First-principles data

## MnFe4PtNi4 (P4mm), (110) surface, 3.6 Å film
hybrid DFT (HSE06) results
magnetic moment: 2.09 μB per atom